compound, system, method, remark, result
amorphous Ga-Zn mixed oxide with a molar Ga-to-Zn ratio of 1:5, "Zn atom (bonded to 4 O; 3.22 Å from the defect) at an O vacancy holding one H (charge +1; as H on metal; the missing O was bonded to 1 Ga and 2 Zn; nearest metals Zn at 1.7 Å, Zn at 1.9 Å, Ga at 2.4 Å, Zn at 2.8 Å and Zn at 2.8 Å)", HSE06 on r2SCAN geometries, such values missed their lab check; a learned potential made the glass, ⁶⁷Zn quadrupolar coupling constant C_Q -8.2 MHz
amorphous In-Zn mixed oxide with a molar In-to-Zn ratio of 1:2, "Zn atom (neighbours O at 1.93, 1.96, 1.97 and 2.05 Å; nearest metal Zn at 3.08 Å; 2.43 Å from the defect) at interstitial H (charge +1; as a hydroxyl; nearest metals Zn at 2.4 Å, Zn at 2.5 Å, Zn at 2.6 Å, Zn at 2.7 Å and In at 2.7 Å)", LAK on r2SCAN geometries, such values missed their lab check; a learned potential made the glass, ⁶⁷Zn quadrupolar coupling constant C_Q 15.1 MHz; quadrupolar asymmetry 0.34